Computed values

Task: estimate the HSE06@PBE result for GaBP2 (space group P3m1) (+2% axial strain in the [0001] direction).
Answer: theoretical band gap 0.95 eV